With GGA-PBEsol, we obtain for Cl on the Te site (next to 3 Al and 1 Cu) in copper aluminum telluride (CuAlTe<sub>2</sub>) (No. 156) (5.56% Cl doping) (remark: doubtful: the moment doesn't fit the electron count, so bands are partly filled on this k-mesh) a net magnetic moment of the simulation cell (spin only) of 0.712 μB and a highest spin magnetic moment among all atomic sites of 0.102 μB.
Calculations on a neutral N-site vacancy (site 7 of 8) in Al<sub>3</sub>B<sub>5</sub>N<sub>8</sub> (No. 8) (calculated in a cell of 32 atoms) with GGA-PBE (remark: doubtful) yield a net magnetic moment of the simulation cell (spin only) of 0.249 μB and a highest spin magnetic moment among all atomic sites of 0.021 μB.
With GGA-PBE, we obtain for a neutral Ba-site vacancy (site 1 of 2) in Ba<sub>2</sub>MnO<sub>3</sub> (No. 15) (calculated in a cell of 24 atoms) (remark: not the ground state) a net magnetic moment of the simulation cell (spin only) of 18 μB and a highest spin magnetic moment among all atomic sites of 3.498 μB.
Calculations on a neutral N vacancy (site 2 of 4) in GeSi2N4 (P21/m) (28-atom cell) with PBE+D3(BJ) (remark: doubtful) yield a net magnetic moment of the simulation cell (spin only) of 0.500 μB and a highest spin magnetic moment among all atomic sites of 0.115 μB.
Calculations on a neutral Bi-site vacancy (site 2 of 3) in a sheet of Bi<sub>3</sub>SbSe<sub>6</sub> (calculated in a cell of 20 atoms) with TPSS (remark: doubtful) yield a net magnetic moment of the simulation cell (spin only) of 0.932 μB.
With SCAN, we obtain for a neutral N-site vacancy (site 16 of 16) in ordered Si<sub>1.25</sub>Ge<sub>1.75</sub>N<sub>4</sub> (No. 1) (calculated in a cell of 28 atoms) (remark: doubtful) a net magnetic moment of the simulation cell (spin only) of 0.333 μB and a highest spin magnetic moment among all atomic sites of 0.093 μB.
Calculations on a neutral N-site vacancy (site 6 of 8) in ordered Ge<sub>2.5</sub>Si<sub>0.5</sub>N<sub>4</sub> (No. 6) (calculated in a cell of 28 atoms) with LDA (remark: doubtful) yield a net magnetic moment of the simulation cell (spin only) of 0.002 μB and a highest spin magnetic moment among all atomic sites of 0.000 μB.
Calculations on P on the O site (site 2 of 5) in La<sub>5</sub>YO<sub>9</sub> (No. 146) (1-in-18 replacement) with GGA-PBEsol yield a net magnetic moment of the simulation cell (spin only) of 1 μB and a highest spin magnetic moment among all atomic sites of 0.491 μB.